Compound; Symmetry; System; Method; Static relative permittivity
Sc₂OSeF₂; R-3m; constrained to the Lu₂OSeF₂ lattice; DFT (PBEsol); 55.7
MgGa₂GeN₄; I-42m; -; DFT (PBEsol); 9.9
CsLi₂BiBr₆; R-3; (10-10) biaxial strain, ε = +1%; r2SCAN+D4; 9.2
YGaN₂; P-4m2; -; DFT (PBEsol); 13.5
Ba₂CdB₂O₆; C2/m; +1% uniaxial deformation along [010]; DFT (r2SCAN); 12.2
SrBi₂HfO₆; R3; under 4 GPa; DFT (r2SCAN); 36.2
La₂Sn₂S₃OCl₂; Pm; constrained to the La₂Pb₂S₃OCl₂ lattice; DFT (PBEsol); 11.7
ZnGaAlSe₃Te; P1; -; DFT (r2SCAN); 9.5